Simulation summary

At the r²SCAN level, the magnesium zinc oxide MgZn3O4 (Pmn21, no. 31) shows a band edge's slope at 300 K (conduction edge at a fixed lattice) of -0.20 meV/K, a band edge's zero point shift (conduction edge at a fixed lattice) of -101 meV and a band edge's shift at 300 K (conduction edge at a fixed lattice) of -134 meV.
According to HSE06 + SOC, electrons in ZrPN3 (C2/c) has a highest power factor over relaxation time (300 K) of 14 ×10¹⁰ W/(m K² s), a highest power factor over relaxation time (600 K) of 28 ×10¹⁰ W/(m K² s) and a highest power factor over relaxation time (900 K) of 36 ×10¹⁰ W/(m K² s).